Simulation summary

Task: estimate the RPBE result for Ta diffusion in bulk Rh (remark: the same calculation in r2SCAN missed its lab check).
Answer: E_m of the Ta–vacancy complex on Rh sites 1.86 eV